Simulation summary

tetragonal LaOSbZn in #129, C substituting for Sb (C_{Sb}), in the growth limit that most favours this defect | r2SCAN with HSE06 band edges | formation energy for EF in the middle of the band gap: 2.71 eV
monoclinic Ga2O7Si2 in #14 | r2SCAN meta-GGA | first-neighbor distance r(Si–O): 1.60 Å | first-neighbor distance r(Ga–O): 1.81 Å
orthorhombic AgBiK2(110) surface in #63, terminated by K over Bi, from the bulk band edges | HSE06 hybrid DFT | ionisation energy: 2.96 eV
monoclinic AlBiS2(100) surface in #15, terminated by a half-occupied layer of Bi over S | r2SCAN meta-GGA | displacement of surface bismuth atoms away from the middle of the slab: -0.36 Å
Tb3Pd7P4 in C2/m, (001) surface, ending in half a plane of Pd over Pd and Tb | r2SCAN meta-GGA | displacement of surface palladium atoms away from the middle of the slab: -0.21 Å
Ti3O3N2 in Cmcm | r2SCAN meta-GGA | first-neighbor distance r(Ti–O): 1.93 Å | first-neighbor distance r(Ti–N): 1.98 Å
Ni2Sc2O7 in Fd-3m, Zr on Sc's site | r2SCAN with HSE06 band edges (remark: further charges may be stable) | (+1/0) level relative to the valence band maximum: 1.97 eV | (+1/0) level's depth below the conduction band minimum: 0.03 eV
monoclinic C6TaTi5(10-1) surface in #12, terminated by C6TaTi5 over C6TaTi5 | r2SCAN meta-GGA | vacuum work function: 4.18 eV